First-principles data

| Compound | Symmetry | Case | Method | Result | expt. |
|---|---|---|---|---|---|
| ZrSi₅N₈ | I4̄ | uniaxial [100] strain of +1.6% | HSE06@PBE | theoretical smallest valence-to-conduction band gap at the same k-point 4.454 eV | - |
| Hf3Ti2O10 | I4/mmm | - | rSCAN | cell volume per atom 10.1 Å³ per atom | - |
| CuInTe₂ (copper indium telluride) | R3m | +1.6% (0001) biaxial strain | PBE | theoretical bandgap energy 0.00 eV | unstrained CuInTe2 (chalcopyrite, I-42d): band gap = 0.95 eV (298 K) |
| PbAl₂HfO₆ | P4/mmm | at 6 GPa | GW (G0W0 from PBE) | theoretical bandgap energy 3.41 eV | - |